Simulation summary

In experiments on AlSb (cubic, F-43m), the formation enthalpy is -50.2 kJ/mol (298 K). When wurtzite AlSb in P63mc is calculated with r2SCAN+rVV10, the E_f is -0.23 eV atom⁻¹.

When the VMgO₂(201̄) surface in P2/m, No. 10 is calculated with DFT-r2SCAN, the electron work function is 3.57 eV.

We ran the study of adsorption in HSE06 (starting from r2SCAN's structures) on the Sn₂Pd₃S₂(0001) surface in R3̄m, No. 166 and found that its H adsorption energy (HSE06) is 0.11 eV, its adsorption energy E_ads of CO calculated with the HSE06 hybrid functional is -0.11 eV and its HSE06-calculated ΔE_H* − ΔE_CO* is 0.22 eV.

When TcMo₂Ge₃Si₃ in Pnma, No. 62 is calculated with DFT-r2SCAN, the G-modulus is 121 GPa and the E is 299 GPa.